First-principles data

compound; case; method; remark; infrared intensity gained (per cell, as that of one line of the same height) [km/mol]
α-cristobalite SiO2(101) with 4.9 single silanols per nm²; "gain peak (mostly the O-H stretch of hydrogen-bonded OH bonded to Si; the lower in wavenumber of 2 such) in the infrared difference spectrum (after less before, reacting groups only, field normal to the surface, 20 cm-1 line width) of the step O-H* + HfCp(NMe2)3 → O-Hf(C5H5)(NMe2)2* + HNMe2, 1.6 nm² cell"; r2SCAN+rVV10; "not checked against measurements; the product may have lower forms"; 860
hydroxylated α-Al2O3(0001) surface with 15.3 bridging OH groups per nm²; gain peak (mostly the bend of OH bonded to two Al and Hf) in the infrared difference spectrum (after less before, reacting groups only, field normal to the surface, 20 cm-1 line width) of the step O-H* + HfCl4 → O-HfCl3* + HCl, 1.4 nm² surface cell; r2SCAN+rVV10; "not checked against measurements; the product may have lower forms"; 98
Si(100)-(2×1) with coadsorbed OH and H (one pair per dimer, all OH along one edge of the dimer row); "gain peak (mostly the N-C stretch of CH3 bonded to N; the higher in wavenumber of 2 such) in the infrared difference spectrum (after less before, reacting groups only, field normal to the surface, 20 cm-1 line width) of the step O-H* + Hf(NEtMe)4 → O-Hf(NEtMe)3* + HNEtMe, 1.2 nm² surface cell"; r2SCAN+rVV10; "not checked against measurements; this method's intensities are noisy on Si and Ge, and weak ones by twofold or more; the product may have lower forms"; 24
β-Si3N4(0001) covered with NH2 (6.0 nm⁻²) and NH (6.0 nm⁻²); "gain peak (mostly the symmetric N-H stretch of weakly hydrogen-bonded NH2 bonded to Si; the lower in wavenumber of 2 such) in the infrared difference spectrum (after less before, reacting groups only, field normal to the surface, 20 cm-1 line width) of the step N-H* + MoCl5 → N-MoCl4* + HCl, 1.5 nm² surface cell"; r2SCAN+rVV10; "not checked against measurements; the product may have lower forms"; 54